Computed values

Compound  Space group  System  Method  Result  experiment
AlInIr₂Mg₂Ti₂  #115  biaxial ε_∥ = -0.5%, (001) plane  HSEsol  lowest photon energy hν with α ≥ 10 μm⁻¹ 1.868 eV; power reflection coefficient at 589 nm 53.44 %; real refractive index (589 nm) 6.093; Im(ñ) at 589 nm 1.427; real refractive index (193 nm) 1.641; Im(ñ) at 193 nm 2.749  -
high-pressure clinoenstatite (MgSiO3)  C2/c  -1% biaxial strain in the (100) plane  DFT-r2SCAN  lowest photon energy hν with α ≥ 10 μm⁻¹ 7.344 eV; power reflection coefficient at 589 nm 6.181 %; real refractive index (589 nm) 1.662; Im(ñ) at 589 nm 0.000; real refractive index (193 nm) 1.883; Im(ñ) at 193 nm 0.032  unstrained MgSiO3 (enstatite): refractive index 1.65 (approximate average index)
B₂LiNaP₄Rb₄  #8  -  DD-RSH-CAM  lowest photon energy hν with α ≥ 10 μm⁻¹ 3.528 eV; power reflection coefficient at 589 nm 14.61 %; real refractive index (589 nm) 2.237; Im(ñ) at 589 nm 0.000; real refractive index (193 nm) 1.861; Im(ñ) at 193 nm 1.073  -
CsK2Au3Sb2  R-3m  -  OFR2  lowest photon energy hν with α ≥ 10 μm⁻¹ 1.754 eV; power reflection coefficient at 589 nm 42.18 %; real refractive index (589 nm) 4.133; Im(ñ) at 589 nm 1.499; real refractive index (193 nm) 1.184; Im(ñ) at 193 nm 1.343  -
AgCu₃Si₂Te₈Zn₂  #5  biaxially strained by +1% in the (010) plane, cell otherwise fixed  DFT-r2SCAN  lowest photon energy hν with α ≥ 10 μm⁻¹ 1.445 eV; power reflection coefficient at 589 nm 29.81 %; real refractive index (589 nm) 3.232; Im(ñ) at 589 nm 0.714; real refractive index (193 nm) 1.691; Im(ñ) at 193 nm 2.159  -
H₄I₂NiO₂  #53  at a pressure of 2.5 GPa  GW (G0W0 from r2SCAN)  lowest photon energy hν with α ≥ 10 μm⁻¹ 4.473 eV; power reflection coefficient at 589 nm 10.93 %; real refractive index (589 nm) 1.988; Im(ñ) at 589 nm 0.000; Im(ñ) at 193 nm 0.295  -
AlPo₂Tl  #140  biaxial ε_∥ = +3%, (001) plane  DFT-HSE06  lowest photon energy hν with α ≥ 10 μm⁻¹ 1.931 eV; power reflection coefficient at 589 nm 36.38 %; real refractive index (589 nm) 3.916; Im(ñ) at 589 nm 0.675; real refractive index (193 nm) 1.451; Im(ñ) at 193 nm 2.221  -
Ga₄MgO₈Zn  #38  lattice parameters set to MgZnAl₄O₈ values  DFT-r2SCAN  lowest photon energy hν with α ≥ 10 μm⁻¹ 5.606 eV; power reflection coefficient at 589 nm 10.17 %; real refractive index (589 nm) 1.936; Im(ñ) at 589 nm 0.000; real refractive index (193 nm) 2.223; Im(ñ) at 193 nm 0.243  unstrained Zn0.5Mg0.5Ga2O4 (alloy, spinel, Fd-3m): refractive index 1.935 (single crystal, at 800 nm, ellipsometry)
Ba₂Se₂Te  #139  -  DFT-PBEsol  lowest photon energy hν with α ≥ 10 μm⁻¹ 2.075 eV; power reflection coefficient at 589 nm 34.02 %; real refractive index (589 nm) 3.728; Im(ñ) at 589 nm 0.496; real refractive index (193 nm) 1.538; Im(ñ) at 193 nm 1.779  -
CaCl₆CsSb  #149  biaxially strained by +1% in the (0001) plane, cell otherwise fixed  DFT-r2SCAN  lowest photon energy hν with α ≥ 10 μm⁻¹ 3.919 eV; power reflection coefficient at 589 nm 9.014 %; real refractive index (589 nm) 1.858; Im(ñ) at 589 nm 0.000; real refractive index (193 nm) 1.498; Im(ñ) at 193 nm 1.998  -
Li₈O₁₆SSe₃  #3  -  DFT-r2SCAN  lowest photon energy hν with α ≥ 10 μm⁻¹ 5.538 eV; power reflection coefficient at 589 nm 6.675 %; real refractive index (589 nm) 1.697; Im(ñ) at 589 nm 0.000; real refractive index (193 nm) 1.951; Im(ñ) at 193 nm 0.285  -
Br₂Pb₃Te₂  #12  biaxial ε_∥ = +1.5%, (001) plane  DFT-r2SCAN  lowest photon energy hν with α ≥ 10 μm⁻¹ 2.021 eV; power reflection coefficient at 589 nm 39.60 %; real refractive index (589 nm) 4.298; Im(ñ) at 589 nm 0.626; real refractive index (193 nm) 0.930; Im(ñ) at 193 nm 1.115  -